First-principles data

1. second transition state for Si–O bond cleavage in the SiO2 cluster model Si(OSiH3)2F-OSiH3 by HF and H3O⁺ in aqueous solution, 3 further explicit waters, etchant at 1 mol/L, its parts already together, associative path; at this point: H transfer: B3LYP-D4/C-PCM Si(central)–O(leaving) bond length 1.815 Å, absolute value of the imaginary frequency 263 1/cm
2. fourth transition state in the aqueous cleavage of the Si-O bond of Si(NH2)3-OSiH3 (a cluster model of silicon oxynitride) by water, 3 further explicit waters, in pure water, associative path; at this point: Si-O forms: B3LYP-D4/C-PCM Si(central)–O(leaving) bond length 1.687 Å, absolute value of the imaginary frequency 177 1/cm, forming Si–O bond distance 2.575 Å, entering group–reaction centre–leaving group angle 172 degrees
3. second intermediate in the aqueous cleavage of the Si-O bond of Si(OH)3-OAs(OH)2 (a cluster model of arsenic-doped oxide) by HF with H3O⁺, 3 further explicit waters, etchant at 1 mol/L, its parts already together, associative path; at this point: adduct: B3LYP-D4/C-PCM Si(central)–O(leaving) bond length 1.775 Å, new-bond length d(Si–F) 1.734 Å, angle between the newly bound group and the leaving group at the reaction center 178 degrees
4. intermediate in the aqueous cleavage of the Si-O bond of Si(OH)3-OGa(OH)2(H2O) (a cluster model of a silicate of Ga) by OH⁻, 3 further explicit waters, etchant at 1 mol/L, associative path; at this point: adduct: B3LYP-D4/C-PCM Si(central)–O(leaving) bond length 1.845 Å
5. first transition state in the aqueous cleavage of the Si-O bond of Si(OH)2-O in the ring Si(OH)2O(Si(OH)2O)2 (a cluster model of strained SiO2) by water, 3 further explicit waters, in pure water, associative path; at this point: Si-O forms and 2 H transfers: B3LYP-D4/C-PCM Si(central)–O(leaving) bond length 1.693 Å, absolute value of the imaginary frequency 577 1/cm, forming Si–O bond distance 1.814 Å, entering group–reaction centre–leaving group angle 89 degrees
6. gas-phase reaction Si(CH3)3(N(CH3)2) + Si(OOH)(OSiH3)3 → Si(CH3)3(OOSi(OSiH3)3) + HN(CH3)2, second reactant: a molecular model of a hydroperoxide; surface modeled: silica: ωB97X-D3(BJ) distance between the newly bonded Si and O atoms in the first product 1.70 Å, MBO(Si–O) for the new bond in the first product 0.92, Hirshfeld partial charge on Si at the reaction center of the first product 0.44 e, interatomic distance R(H-N) of the newly created bond in the second product 1.01 Å, Mayer's bond order for the new hydrogen-nitrogen bond in the second-listed product 0.98
7. the first transition state in the aqueous cleavage of the Si-O bond of Si(OH)3-OSi(OH)F2 (a cluster model of SiO2) by OH⁻, 3 further explicit waters, etchant at 1 mol/L, associative path; at this point: Si-O forms and 2 H transfers: B3LYP-D4/C-PCM Si(central)–O(leaving) bond length 1.678 Å, absolute value of the imaginary frequency 377 1/cm, forming Si–O bond distance 1.835 Å, entering group–reaction centre–leaving group angle 93 degrees
8. first intermediate in the aqueous cleavage of the Si-O bond of Si(OH)3-OGe(OH)3 (a cluster model of SiGe's oxide) by water (helped by H3PO4), 3 further explicit waters, etchant at 1 mol/L, associative path; at this point: adduct: B3LYP-D4/C-PCM Si(central)–O(leaving) bond length 1.641 Å
9. gaseous Si(O)Me2⁻, doublet, anion of: dimethyloxosilicon: ωB97X-D3(BJ) r(Si-O) 1.567 Å, center-to-ligand Si-C separation 1.922 Å, C-Si-C bond angle 103 degrees, C–Si–O angle 115 degrees
10. intermediate in the aqueous cleavage of the Si-O bond of Si(CH3)2(OH)-OSi(OH)3 (a cluster model of a low-k organosilicate) by water (helped by H3PO4), 3 further explicit waters, etchant at 1 mol/L, associative path; at this point: adduct: B3LYP-D4/C-PCM Si(central)–O(leaving) bond length 2.005 Å
11. second intermediate in the aqueous cleavage of the Si-O bond of Si(OH)2-O in the ring Si(OH)2O(SiH2O)2 (a cluster model of strained SiO2) by H3PO4, 3 further explicit waters, etchant at 1 mol/L, associative path; at this point: adduct: B3LYP-D4/C-PCM Si(central)–O(leaving) bond length 1.739 Å
12. second transition state in the aqueous cleavage of the Si-O bond of Si(OH)3-OTi(OH)3 (a cluster model of a silicate of Ti) by water (helped by H3PO4), 3 further explicit waters, etchant at 1 mol/L, associative path; at this point: H transfer: B3LYP-D4/C-PCM Si(central)–O(leaving) bond length 1.778 Å, absolute value of the imaginary frequency 676 1/cm
13. second transition state in the aqueous cleavage of the Si-O bond of Si(OSiH3)2(CH3)-OSiH3 (a cluster model of a low-k organosilicate) by HF2⁻, 3 further explicit waters, etchant at 1 mol/L, associative path; at this point: Si-O breaks and H transfer: B3LYP-D4/C-PCM Si(central)–O(leaving) bond length 2.114 Å, absolute value of the imaginary frequency 59 1/cm
14. the intermediate in the aqueous cleavage of the Si-O bond of Si(OSi(OH)3)(OH)2-OSi(OH)3 (a cluster model of SiO2) by F⁻, 3 further explicit waters, etchant at 1 mol/L, associative path; at this point: adduct: B3LYP-D4/C-PCM Si(central)–O(leaving) bond length 1.732 Å, new-bond length d(Si–F) 1.739 Å, angle between the newly bound group and the leaving group at the reaction center 178 degrees
15. the first intermediate in the aqueous cleavage of the Si-O bond of Si(OSiH3)(OH)2-OSiH3 (a cluster model of SiO2) by acetic acid, 3 further explicit waters, etchant at 1 mol/L, associative path; at this point: adduct: B3LYP-D4/C-PCM Si(central)–O(leaving) bond length 1.748 Å
16. second transition state in the aqueous cleavage of the Si-O bond of Si((CH2)3NH2)(OH)2-OSiH3 (a cluster model of a low-k film or a silane's monolayer) by HF with H3O⁺, 3 further explicit waters, etchant at 1 mol/L, its parts already together, associative path; at this point: H transfer: B3LYP-D4/C-PCM Si(central)–O(leaving) bond length 1.883 Å, absolute value of the imaginary frequency 589 1/cm